## HfO2 (Pca21), Ti on Hf's site, charge +1, spin 1/2, about C1 symmetry, nucleus: O with 1 Ti at 1.89 Å and 2 Hf at 2.22 to 2.52 Å, 2.29 Å from the atom with the most spin
PBEsol on HSE06 geometries results
remark: a lower, rearranged state exists; the electron may be partly the host's own
isotropic ¹⁷O hyperfine coupling a: -25.4 MHz
axial ¹⁷O hyperfine coupling b (A∥ = a + 2b): -52.9 MHz
quadrupole coupling eQVzz/h of ¹⁷O: -4.98 MHz
net spin on the atom (in its Voronoi cell): 0.348 electrons

## β-gallium sesquioxide (C2/m), indium–vacancy complex (In$_{Ga}$–Vac$_{O}$), charge +1, spin 1/2, on the Ga site with 4 O at a mean 1.84 Å and the O site with 3 Ga at a mean 1.91 Å, about Cs symmetry, nucleus: O with 2 Ga at 1.82 to 1.92 Å and 1 In at 2.05 Å, 2.05 Å from the atom with the most spin, mean of 2 alike
DD-PBE0 on HSE06 geometries results
remark: this charge is never the stable one
isotropic ¹⁷O hyperfine coupling a: -31.8 MHz
axial ¹⁷O hyperfine coupling b (A∥ = a + 2b): -10.4 MHz
quadrupole coupling eQVzz/h of ¹⁷O: 6.57 MHz
net spin on the atom (in its Voronoi cell): 0.060 electrons

## rutile tin(IV) oxide, fluorine–nitrogen complex (F$_{O}$–N$_{O}$), charge +1, spin 1/2, about C2v symmetry, nucleus: O with 3 Sn at 2.01 to 2.06 Å, 3.27 Å from the atom with the most spin, mean of 2 alike
PBEsol on HSE06 geometries results
isotropic ¹⁷O hyperfine coupling a: 1.27 MHz
axial ¹⁷O hyperfine coupling b (A∥ = a + 2b): 0.17 MHz
quadrupole coupling eQVzz/h of ¹⁷O: 6.27 MHz
net spin on the atom (in its Voronoi cell): -0.003 electrons

## m-zirconium(IV) oxide, hafnium–oxygen complex (Hf$_{Zr}$–O$_{i}$), charge +1, spin 1/2, about C1 symmetry, nucleus: O with 3 Zr at 2.07 to 2.15 Å and 1 O at 2.23 Å, 2.23 Å from the atom with the most spin
DD-PBE0 on HSE06 geometries results
remark: this charge is never the stable one
isotropic ¹⁷O hyperfine coupling a: -28.1 MHz
axial ¹⁷O hyperfine coupling b (A∥ = a + 2b): -30.5 MHz
quadrupole coupling eQVzz/h of ¹⁷O: -1.98 MHz
net spin on the atom (in its Voronoi cell): 0.181 electrons

## hafnon (hafnium(IV) silicate), fluorine–nitrogen complex (F$_{O}$–N$_{O}$), charge +1, spin 1/2, about Cs symmetry, nucleus: O with 1 Si at 1.62 Å and 2 Hf at 2.12 to 2.27 Å, 2.85 Å from the atom with the most spin, mean of 2 alike
HSE06 hybrid DFT results
isotropic ¹⁷O hyperfine coupling a: -1.96 MHz
axial ¹⁷O hyperfine coupling b (A∥ = a + 2b): -2.41 MHz
quadrupole coupling eQVzz/h of ¹⁷O: -2.86 MHz
field-gradient asymmetry η: 0.88
net spin on the atom (in its Voronoi cell): 0.012 electrons
net p spin on the atom (in its PAW sphere): 0.010 electrons

## α-aluminum(III) oxide, zinc–zinc complex (Zn$_{Al}$–Zn$_{Al}$), charge 0, spin 1, about Ci symmetry, nucleus: O with 3 Al at 1.83 to 1.94 Å and 1 Zn at 1.91 Å, 3.01 Å from the atom with the most spin, mean of 2 alike
r2SCAN on HSE06 geometries results
remark: HSE06, which gave the structure, may spread the hole too far; in a test radical the isotropic part was over 25% off the all-electron value
isotropic ¹⁷O hyperfine coupling a: -5.87 MHz
axial ¹⁷O hyperfine coupling b (A∥ = a + 2b): -5.49 MHz

## zircon (ZrSiO$_4$), phosphorus–yttrium complex (P$_{Si}$–Y$_{Zr}$), charge +1, spin 1/2, about Cs symmetry, nucleus: O with 1 Si at 1.63 Å and 2 Zr at 2.15 to 2.27 Å, 2.72 Å from the atom with the most spin, mean of 2 alike
r2SCAN on HSE06 geometries results
remark: in a test radical the isotropic part was over 25% off the all-electron value
isotropic ¹⁷O hyperfine coupling a: -6.44 MHz
axial ¹⁷O hyperfine coupling b (A∥ = a + 2b): -8.35 MHz

## alpha-quartz silicon(IV) oxide, potassium interstitial, charge 0, spin 1/2, about C1 symmetry, nucleus: O with 2 Si at 1.60 to 1.75 Å and 1 K at 2.76 Å, 1.75 Å from the atom with the most spin
r2SCAN on HSE06 geometries results
remark: this charge is never the stable one; in a test radical the isotropic part was over 25% off the all-electron value
isotropic ¹⁷O hyperfine coupling a: -121 MHz
axial ¹⁷O hyperfine coupling b (A∥ = a + 2b): -19.1 MHz

## tetragonal germanium(IV) oxide, gallium–gallium complex (Ga$_{Ge}$–Ga$_{Ge}$), charge 0, spin 1, about Cs symmetry, nucleus: O with 1 Ge at 1.93 Å and 2 Ga at 2.04 to 2.06 Å, with the most spin
PBEsol on HSE06 geometries results
remark: not a gapped ground state in this method
isotropic ¹⁷O hyperfine coupling a: -9.69 MHz
axial ¹⁷O hyperfine coupling b (A∥ = a + 2b): -36.9 MHz
quadrupole coupling eQVzz/h of ¹⁷O: -3.95 MHz
net spin on the atom (in its Voronoi cell): 0.498 electrons

## ordered Hf$_{0.5}$Zr$_{0.5}$O$_2$ (Pc), silicon–tungsten complex (Si$_{Hf}$–W$_{Hf}$), polar orthorhombic phase, Hf and Zr in alternate (001) planes, charge -1, spin 3/2, about C1 symmetry, nucleus: O with 1 Zr at 2.09 Å, 1 W at 2.13 Å and 1 Hf at 2.14 Å, 2.13 Å from the atom with the most spin
HSE06 hybrid DFT results
isotropic ¹⁷O hyperfine coupling a: 1.90 MHz
axial ¹⁷O hyperfine coupling b (A∥ = a + 2b): 1.70 MHz
net spin on the atom (in its Voronoi cell): 0.099 electrons
net s spin on the atom (in its PAW sphere): -0.001 electrons
net p spin on the atom (in its PAW sphere): 0.019 electrons

## cubic Y2O3 (Ia-3), Hf on Y's site next to interstitial H, charge +1, spin 1/2, on the Y site with 6 O at a mean 2.28 Å, about C1 symmetry, nucleus: O with 4 Y at 2.27 to 2.33 Å and 1 H at 2.38 Å, 2.38 Å from the atom with the most spin
PBEsol on HSE06 geometries results
remark: this charge is never the stable one
isotropic ¹⁷O hyperfine coupling a: -16.8 MHz
axial ¹⁷O hyperfine coupling b (A∥ = a + 2b): -15.7 MHz
quadrupole coupling eQVzz/h of ¹⁷O: -1.36 MHz
net spin on the atom (in its Voronoi cell): 0.100 electrons

## cubic diindium trioxide, carbon–titanium complex (C$_{O}$–Ti$_{In}$), charge +2, spin 1/2, on the In site with 6 O at a mean 2.19 Å, about C1 symmetry, nucleus: O with 4 In at 2.11 to 2.25 Å, 3.45 Å from the atom with the most spin
PBEsol on HSE06 geometries results
isotropic ¹⁷O hyperfine coupling a: -8.77 MHz
axial ¹⁷O hyperfine coupling b (A∥ = a + 2b): -4.06 MHz
quadrupole coupling eQVzz/h of ¹⁷O: 1.68 MHz
net spin on the atom (in its Voronoi cell): 0.027 electrons

## rutile titanium(IV) oxide, gallium–vacancy complex (Ga$_{Ti}$–Vac$_{O}$), charge 0, spin 1/2, about C1 symmetry, nucleus: O with 3 Ti at 1.86 to 2.02 Å, 2.02 Å from the atom with the most spin
DD-PBE0 on HSE06 geometries results
remark: the defect's images may have set the spin's place
isotropic ¹⁷O hyperfine coupling a: 5.56 MHz
axial ¹⁷O hyperfine coupling b (A∥ = a + 2b): -2.63 MHz
net spin on the atom (in its Voronoi cell): 0.012 electrons

## magnesium monoxide (Fm-3m), scandium–vacancy complex (Sc$_{Mg}$–Vac$_{Mg}$), charge +1, spin 1, about C2v symmetry, nucleus: O with 6 Mg at 2.08 to 2.14 Å, 2.94 Å from the atom with the most spin, mean of 4 alike
DD-PBE0 on HSE06 geometries results
remark: HSE06, which gave the structure, may spread the hole too far
isotropic ¹⁷O hyperfine coupling a: -1.26 MHz
axial ¹⁷O hyperfine coupling b (A∥ = a + 2b): -2.21 MHz
quadrupole coupling eQVzz/h of ¹⁷O: -0.68 MHz
net spin on the atom (in its Voronoi cell): 0.023 electrons

## tetragonal strontium titanium trioxide, vanadium dopant on a titanium site, charge 0, spin 1/2, about C1 symmetry, nucleus: O with 1 V at 1.75 Å, 1 Ti at 2.19 Å and 2 Sr at 2.70 to 2.73 Å, 1.75 Å from the atom with the most spin
PBEsol on HSE06 geometries results
remark: some of the distortion may be the host's own
isotropic ¹⁷O hyperfine coupling a: 3.27 MHz
axial ¹⁷O hyperfine coupling b (A∥ = a + 2b): -1.75 MHz
quadrupole coupling eQVzz/h of ¹⁷O: -0.25 MHz
net spin on the atom (in its Voronoi cell): -0.035 electrons

## Si2N2O (Cmc21), Al on Si's site next to B on Si's site, charge -1, spin 1/2, about C1 symmetry, nucleus: O with 2 Si at 1.62 to 1.63 Å, 2.72 Å from the atom with the most spin
DD-PBE0 on HSE06 geometries results
isotropic ¹⁷O hyperfine coupling a: -2.34 MHz
axial ¹⁷O hyperfine coupling b (A∥ = a + 2b): -3.38 MHz
quadrupole coupling eQVzz/h of ¹⁷O: -5.57 MHz
net spin on the atom (in its Voronoi cell): 0.017 electrons